Computed values

Compound & Case & Method & Remark & E$_a$ from the adsorbed reactant [eV] \\
\hline
reaction Ru(PhEt)(chd)* → Ru(chd)* + PhEt* on Ru(10-15) & PhEt: ethylbenzene, chd: 1,3-cyclohexadiene & r2SCAN+rVV10//rev-vdW-DF2 & the same calculation in rev-vdW-DF2 missed its lab check; a bond is so stretched that an adsorbate may be little more than its pieces; the barrier may be too low, as DFT didn't follow the whole path & 0.16 \\